* Al1 In2 N1 P2 (Cm): HSE06 (remark: doubtful: it includes the strain energy of another functional's geometry) formation enthalpy -0.36 eV/atom